Calculated properties

compound & symmetry & system & functional & remark & highest optical phonon frequency at Γ [cm-1] \\
\hline
NaAgGa2Te4 & I-4 & -0.75% biaxial strain in the (001) plane & HSE & without LO-TO splitting & 207 \\